| crystal | symmetry | case | theory | result | experimental value |
|---|---|---|---|---|---|
| half-Heusler InLiGe | - | - | r2SCAN meta-GGA | mass per unit volume 5.12 g/cm³; E_hull (compound itself excluded from the hull) -71 meV/atom; E_coh per atom 2.95 eV/atom; DOS at the Fermi level 0.00 per eV per atom | - |
| V6Ca10O25 | P-3, no. 147 | spin-restricted | r2SCAN meta-GGA | mass per unit volume 3.27 g/cm³; E_coh per atom 5.99 eV/atom | - |
| HgF·H2O | Cmmm | - | r2SCAN+D4 | mass per unit volume 5.96 g/cm³; E_hull (compound itself excluded from the hull) 84 meV/atom | - |
| Na2CdSiO4 | Pmn21 | - | r2SCAN meta-GGA | mass per unit volume 3.83 g/cm³; E_hull (compound itself excluded from the hull) 16 meV/atom; E_coh per atom 4.62 eV/atom | - |
| Ru2LiAs | Fm-3m, no. 225 | - | r2SCAN meta-GGA | mass per unit volume 9.42 g/cm³; E_hull (compound itself excluded from the hull) 243 meV/atom; E_coh per atom 4.46 eV/atom; DOS at the Fermi level 0.77 per eV per atom | - |
| irarsite (IrAsS) | P213, no. 198 | - | r2SCAN+rVV10 | mass per unit volume 10.22 g/cm³; E_hull (compound itself excluded from the hull) 6 meV/atom; E_coh per atom 5.29 eV/atom | IrAsS (pyrite type, Pa-3): density = 10.23 g/cm³ (298 K, X-ray density) |
| AlSrGeH | P3m1, no. 156 | - | r2SCAN meta-GGA | mass per unit volume 4.02 g/cm³; E_hull (compound itself excluded from the hull) -60 meV/atom; E_coh per atom 3.51 eV/atom | - |
| MgBi2I2 | P-3m1, no. 164 | - | r2SCAN+rVV10 | mass per unit volume 6.35 g/cm³; E_hull (compound itself excluded from the hull) 40 meV/atom; E_coh per atom 2.66 eV/atom | - |
| HgMgPO4 | P-1, no. 2 | - | r2SCAN meta-GGA | mass per unit volume 5.55 g/cm³; E_hull (compound itself excluded from the hull) 22 meV/atom; E_coh per atom 4.66 eV/atom | - |
| MoW2TaB4 | Pmm2, no. 25 | - | r2SCAN meta-GGA | mass per unit volume 13.55 g/cm³; E_hull (compound itself excluded from the hull) 10 meV/atom; E_coh per atom 7.32 eV/atom; DOS at the Fermi level 0.33 per eV per atom | - |
| Er4Pb4SrSe11 | C2/m, no. 12 | - | DFT (PBEsol) | mass per unit volume 7.48 g/cm³ | - |
| Zn2TeO3Cl2 | P21/c, no. 14 | - | r2SCAN+D4 | mass per unit volume 4.06 g/cm³; E_hull (compound itself excluded from the hull) 7 meV/atom | - |
| schafarzikite-type MgSb2O4 | - | - | r2SCAN meta-GGA | mass per unit volume 5.11 g/cm³; E_hull (compound itself excluded from the hull) -53 meV/atom; E_coh per atom 4.51 eV/atom | density = 5.09 g/cm³ |
| ScRbH2O | P4/mmm, no. 123 | - | r2SCAN meta-GGA | mass per unit volume 3.39 g/cm³ | - |
| Ga2ZrMg | P4/mmm, no. 123 | - | DFT (PBEsol) | mass per unit volume 6.05 g/cm³; DOS at the Fermi level 0.29 per eV per atom | - |
| RbCu3Te3 | P63/m | - | r2SCAN meta-GGA | mass per unit volume 5.99 g/cm³; E_hull (compound itself excluded from the hull) 157 meV/atom; E_coh per atom 2.98 eV/atom; DOS at the Fermi level 0.75 per eV per atom | - |
| HgLi2GeO4 | I-42m, no. 121 | - | r2SCAN meta-GGA | mass per unit volume 6.20 g/cm³; E_coh per atom 4.04 eV/atom | - |
| Lu2BiZrO4 | P4/mmm | - | r2SCAN meta-GGA | mass per unit volume 9.41 g/cm³; E_coh per atom 6.65 eV/atom; DOS at the Fermi level 0.063 per eV per atom | - |
| MgLi2GeS4 | Pmn21, no. 31 | - | r2SCAN meta-GGA | mass per unit volume 2.39 g/cm³; E_hull (compound itself excluded from the hull) -2 meV/atom; E_coh per atom 3.77 eV/atom | - |
| MgPbSrS4 | I-4, no. 82 | - | r2SCAN meta-GGA | mass per unit volume 3.97 g/cm³; E_hull (compound itself excluded from the hull) 201 meV/atom | - |
| GaCsI3 | P-3m1, no. 164 | - | r2SCAN+rVV10 | mass per unit volume 4.46 g/cm³; E_coh per atom 2.72 eV/atom | - |
| ThOBr2 | P21/m | - | r2SCAN meta-GGA | mass per unit volume 6.16 g/cm³; E_hull (compound itself excluded from the hull) -38 meV/atom; E_coh per atom 5.72 eV/atom | - |
| CoTiAs | Pnma, no. 62 | - | r2SCAN meta-GGA | mass per unit volume 7.57 g/cm³; E_hull (compound itself excluded from the hull) 95 meV/atom; E_coh per atom 4.86 eV/atom; DOS at the Fermi level 0.19 per eV per atom | - |
| Ir3RuB | P3m1, no. 156 | - | r2SCAN meta-GGA | mass per unit volume 18.07 g/cm³; E_hull (compound itself excluded from the hull) 73 meV/atom; E_coh per atom 6.86 eV/atom; DOS at the Fermi level 0.65 per eV per atom | - |